Calculations on the reaction O-H* + ZrCl4 → O-ZrCl3* + HCl (first ligand exchange) on hydroxylated bixbyite In₂O₃(111) with 3.4 bridging OH nm⁻² (1.78 nm² supercell) with r2SCAN+rVV10 yield a d_Zr–O (newly formed bond, final state) of 1.84 Å.